DFT results

Within r²SCAN, an extra Ar atom in amorphous TiN (in one cell, at the most stable site, with nearby atoms Ti 2.44, Ti 2.61, Ti 2.64, N 2.69 Å away, without zero-point energy) (remark: not checked against measurements; the glass itself settled at a site, which makes this unsure; a most stable site has a host atom moved to another place, and a lower one may have been missed; a learned potential made the glass) is found to have an incorporation energy at the most stable site per atom, relative to Ar gas of 2.23 eV.
Within RPBE on rescaled r2SCAN geometries, one additional H atom incorporated in an amorphous Ta50C25N25 matrix (averaged over supercells, no ZPE correction) (remark: not checked against measurements; a cell of the glass isn't fully settled; a learned potential made the glass) is found to have a dissolution energy per atom from gaseous H2 at the most stable site of -0.29 eV.
Within r²SCAN, one additional F atom incorporated in an amorphous Ti42C17N41 matrix (averaged over supercells, no ZPE correction) (remark: not checked against measurements; a site's energy may be too low, if the glass itself settled; a cell of the glass isn't fully settled; a most stable site has a host atom moved to another place, and a lower one may have been missed; the glass itself settled at a site, which makes this unsure; a learned potential made the glass) is found to have a dissolution energy per atom from gaseous F2 at the most stable site of -4.62 eV.
Within RPBE on rescaled r2SCAN geometries, one additional Cl atom incorporated in an amorphous Ru80P20 matrix (one supercell, lowest-energy site, neighbors Ru 2.31, Ru 2.34, Ru 2.38, Ru 2.47, Ru 2.56, Ru 2.79 Å, no zero-point energy) (remark: not checked against measurements; a most stable site has a host atom moved to another place, and a lower one may have been missed; a learned potential made the glass) is found to have a dissolution energy per atom from gaseous Cl2 at the most stable site of 1.92 eV.
one additional He atom incorporated in an amorphous TaN matrix (in one cell, at the most stable site, with nearby atoms N 2.36, N 2.40, N 2.48, N 2.53, N 2.57, N 2.63, Ta 2.81, Ta 2.81, Ta 2.89, Ta 3.00, Ta 3.08, Ta 3.13, Ta 3.22, Ta 3.36, Ta 3.36, Ta 3.37 Å away, without zero-point energy) was studied in r²SCAN (remark: not checked against measurements; a learned potential made the glass), where its incorporation energy at the most stable site per atom, relative to He gas equals 0.56 eV.